First-principles data

Compound  System  Theory  Remark  Result
O vacancy with added N near the amorphous HfO₂/amorphous InGaZn₄O₇ interface  at a depth of 1.0 Å in amorphous HfO₂ from interface 1  HISS  one site in one model; includes a wider rearrangement of the stack; the same calculation in HSE06 missed its lab check  +5/+2 CTL referenced to the VBM of amorphous InGaZn₄O₇ 2.17 eV
N on O's site near the interface of amorphous Al2O3 on amorphous InGaZn4O7  1.0 Å into the amorphous InGaZn4O7 from interface 1, at a site bonded to 1 Al + 2 Ga + 1 Zn  HISS  one site in one model; a metastable level in HSE06; a nearby site is lower; a lower state of another sort isn't counted; includes a wider rearrangement of the stack; not converged with the cell's size; an unsure charge correction; the same calculation in HSE06 missed its lab check  +5/+4 CTL referenced to the VBM of amorphous InGaZn₄O₇ 1.45 eV